r2SCAN, of the electrons alone, at long wavelengths gives ZnAl₁₀O₁₆ (R3m) a refr. index of 1.743 and a refractive index anisotropy (Δn) of 0.015.